Calculated properties

We ran DFT (LDA) on MnS in R-3m and found that its net magnetic moment is 0.00 μB per atom.